Computed values

* BaCa5Ga2O2 (I4/mmm): SevenNet-l3i5 (machine-learned potential) G_VRH 24.46 GPa, Young's modulus (Voigt–Reuss–Hill average) 61.95 GPa, highest Γ-point phonon frequency of the simulation cell 286.4 cm-1, Poisson's ratio νH in the Hill approximation 0.267, polycrystalline longitudinal sound velocity 4.650 km s⁻¹, polycrystalline transverse sound velocity 2.623 km s⁻¹
* CuCs4KO2Se (P4/mmm): HSE06 hybrid DFT formation energy from the elements -1.1 eV per atom
* CrMgPb2O6 (I4/m): PBEsol+DMFT largest lasting magnetic moment of any d shell in the paramagnetic regime 0.303 Bohr magnetons, maximum equal-time d-shell moment 1.795 Bohr magnetons, quasi-particle mass in units of the bare band mass 1.254
* L21 AlPd2Zr: EAM (force field) min. optical phonon freq. at Γ (imag. as negative) 122.6 cm-1
* ZrMoZn4 (F-43m): DFT (PBEsol) min. optical phonon freq. at Γ (imag. as negative) 99.95 cm-1
* InGa3P3As (Amm2), +1% uniaxial strain along [001], other dimensions held: HSE06 hybrid DFT (remark: without LO-TO splitting) highest phonon wavenumber at q = 0 (without LO–TO splitting) 361 cm-1
* Ag2SrS2 (I4_1/amd), +2% uniaxial strain along [110], other dimensions held: M08-SO calculated electronic band gap 4.8 eV
* RuPt5 (C2/m): BEEF-vdW D(E) averaged from about 0.2 eV below to about 0.2 eV above EF 1.572 states/eV per atom
* SnBr4 (P-43m), on the lattice of SnCl4: HSE06+D3 mean nearest-neighbour distance 2.442 Å, average distance from the Br site to the atoms in its nearest-neighbour shell 2.442 Å
* AlCdIrTi (F-43m): r2SCAN meta-GGA (remark: doubtful) mean κ_lat (T = 300 K) 3.042 W/m-K, average κL at 300 K (isotopically pure) 3.085 W/m-K
* La2Pd4PtAu3Ag2 (Pm): r2SCAN meta-GGA average nearest-neighbor distance around Pt (CN = 6) 2.722 Å, average nearest-neighbor distance around Au (CN = 6) 2.729 Å
* ZnZrF6 (R-3), -0.8% uniaxial strain along [0001]: r2SCAN meta-GGA (remark: without LO-TO splitting) highest phonon wavenumber at q = 0 (without LO–TO splitting) 660 cm-1
* Ni9InSb2 (P-3m1): HSE06 hybrid DFT mean atomic volume 12 Å³ per atom
* SnAgRbCl6 (P312): HSE06 hybrid DFT mean atomic volume 33 Å³ per atom
* TaHfTiSe6 (P3m1): DFT-LDA D(E) averaged from about 0.2 eV below to about 0.2 eV above EF 0.388 states/eV per atom
* hexagonal gadolinium oxide, +3.38% shear strain between [1-100] and [0001]: PBEsol+D3(BJ)+U magnetic moment per atom 2.8 μB per atom
* PbAg2SiTe4 (I-42m): DFT (PBEsol) (remark: doubtful: the gap is so narrow that the bands may be inverted) conduction-band effective mass 0.84 mₑ
* NaScTe2 (R3m), on the lattice of ScAgTe2: TASK calculated lowest direct bandgap 2.189 eV
* CdZnAl3InO8 (Cm): SevenNet-l3i5 (machine-learned potential) polycrystalline transverse sound velocity 2.629 km s⁻¹, Debye temperature from elastic wave velocities 394.5 K
* CoMgGe (P4/nmm), +1.5% biaxial strain in the (001) plane, other dimensions held: PET-OMAD-S (machine-learned potential) strain energy Es 4.687 meV per atom, average in-plane normal stress (+ tensile, − compressive) 3.293 GPa
* In4Al3P6Sb (Cm): HSE06 hybrid DFT mean atomic volume 24 Å³ per atom
* MnPt5 (Cmmm): HSEsol D(E) averaged from about 0.2 eV below to about 0.2 eV above EF 0.473 states/eV per atom, spin polarisation in the vicinity of the Fermi level 19.31 %, maximum spin magnetic moment on a single atom 4.308 Bohr magnetons
* SrPbCu2P2 (P-3m1), on the lattice of SrPbCu2As2: DFT (PBEsol) D(E) averaged from about 0.2 eV below to about 0.2 eV above EF 0.209 states/eV per atom
* Sr3Si5 (P-62m): PET-OMAD-S (machine-learned potential) (remark: without LO-TO splitting) highest phonon wavenumber at q = 0 (without LO–TO splitting) 439 cm-1